Computed values

Q: What does r2SCAN meta-GGA give for a film with its surfaces parallel to the (0001) planes of Au$_2$InGa$_2$ (with a thickness of about 13 Å, orientation given in the ordered crystal's own axes)?
A: The average DOS within approximately ±0.2 eV of the Fermi level is 0.327 states/eV per atom.

Task: estimate the PBE0@PBE result for an ultrathin sheet of diantimony trisulfide [Pnma, no. 62] (2L).
Answer: calculated lowest direct band-gap energy E$_{dir}$ 2.542 eV
In experiments on bulk Sb2S3 (Pnma), the smallest direct gap is 1.72 eV (single crystal, optical absorption).

Task: estimate the rev-vdW-DF2 result for a neutral S vacancy (5-fold site) in La$_4$MgOS$_6$ [P6$_3$mc, no. 186] (24-atom supercell, referenced to the pure elements) (remark: doubtful: it includes the strain energy of another functional's geometry).
Answer: E$_f$ 4.33 eV

Q: What does DFT (PBEsol) give for the cadmium(II) selenide (001) surface [Fm$\bar{3}$m, no. 225] (film 11.3 angstroms in thickness)?
A: The E$_{vac}$ − E$_F$ is 5.10 eV.

Q: What does RPBE give for the ordered Ta$_{0.5}$Nb$_{0.5}$C (100) surface [C2/m, no. 12] (film 11.1 angstroms in thickness)?
A: The E$_{vac}$ − E$_F$ is 3.30 eV.

Q: What does LDA+U give for HfZrGeTiO$_8$ [P2, no. 3]?
A: The cell volume per atom is 12.4 Å³ per atom.

Q: What does DFT (PBEsol) give for ordered Ge$_{0.5}$Si$_{0.5}$O$_2$ [I$\bar{4}$, no. 82]?
A: The enthalpy of formation is -2.27 eV per atom.

Task: estimate the DFT (PBEsol) result for WMoC [P3m1, no. 156].
Answer: average DOS within approximately ±0.4 eV of the Fermi level 0.484 states/eV per atom

Q: What does DFT (PBE) give for LaNi$_4$Ga [P$\bar{6}$m2, no. 187]?
A: The average DOS within approximately ±0.4 eV of the Fermi level is 0.694 states/eV per atom.

Q: What does r2SCAN meta-GGA give for the tetragonal barium dioxide (001) surface (film 13.5 angstroms in thickness)?
A: The calculated band-gap energy is 2.84 eV.

Task: estimate the DFT (PBE) result for the Zr$_3$C$_2$N (10$\bar{1}$0) surface [P$\bar{3}$1m, no. 162] (film 14.6 angstroms in thickness).
Answer: average DOS within approximately ±0.2 eV of the Fermi level 0.409 states/eV per atom

Task: estimate the DFT (PBE) result for a neutral Ge vacancy (site 1 of 2) in Ge3N4 [P31c] (28-atom cell).
Answer: M$_{tot}$ per cell 4 μ_B and largest atomic spin magnetic moment 0.323 μ_B

Q: What does MS2 give for the (110) surface of zinc-blende GaAs [F-43m] (16.3 Å film)?
A: The EA is 4.09 eV.
As measured, it has an electron affinity of 4.07 eV (single crystal, (110) face, photoelectric threshold minus gap).

Task: estimate the DFT (PBEsol) result for Sc substituting for V in Zr3VC4 [Pm-3m] (1 in 4).
Answer: average DOS within approximately ±0.4 eV of the Fermi level 0.221 states/eV per atom

Task: estimate the vdW-DF-cx result for the PdCd$_3$ (111) surface [Pm$\bar{3}$m, no. 221] (film 7.2 angstroms in thickness).
Answer: E$_{vac}$ − E$_F$ 4.22 eV

Q: What does DFT (PBE) give for BeTiCTe [R3m, no. 160]?
A: The calculated band-gap energy is 0.00 eV.